* tetragonal CuGa₂PS₂ (I4̄m2, tetragonal), +4.5% [001] uniaxial strain: MACE-MPA-0 (machine-learned potential) V/N 20.1 A^3/atom
* tetragonal Ta₂Ti₂WRu₃ (P4mm, tetragonal): rMS-RPBEl V/N 15.4 A^3/atom
* rhombohedral Ta₃IrNi₃Si₅ (R3m, rhombohedral): PBEsol V/N 15.0 A^3/atom
* LaCu3Al2 (P6/mmm): vdW-DF-cx V/N 16.7 A^3/atom